{"compound": "LiSnAs", "space_group": "R-3m", "method": "DFT (LDA)", "remark": "doubtful: it includes the strain energy of another functional's geometry", "E_f [eV atom⁻¹]": -0.39}
{"compound": "ordered Si0.5Ge0.5Cl2", "space_group": "Pmn21", "method": "HSE06+D3", "maximum phonon frequency at Γ (simulation cell) [cm^-1]": 613.7, "ΔH_mix relative to SiCl2 (Pnma) and GeCl2 (Pnma) [meV per atom]": 1.404}